Simulation summary

- self-trapped holes (a peroxide at charge +2) in amorphous InGaZnO4, on atoms within a few Å of an O site at the top of the valence band, originally bonded to Zn at 1.97 Å, Ga at 1.99 Å, In at 2.13 Å, Zn at 2.16 Å: DD-PBE0 (remark: a learned potential made the glass; not checked against measurements, and a related check on crystals missed; a single hole may be bound too weakly; one site in one model) effective U of the defect -1.26 eV
- V_C near SiO₂/4H-SiC on the polar (0001) and (000-1) faces, in 4H-SiC at a depth of 3.8 Å from its Si-face (0001) interface with SiO₂ (no. 1), 4 Si in the site's first shell: r2SCAN (remark: one site in one model; the same calculation in HSE06 missed its lab check) U_eff = E(q+1) + E(q−1) − 2E(q) at q = +1 0.34 eV, U_eff = E(q+1) + E(q−1) − 2E(q) at q = 0 0.77 eV, U_eff = E(q+1) + E(q−1) − 2E(q) at q = -1 0.12 eV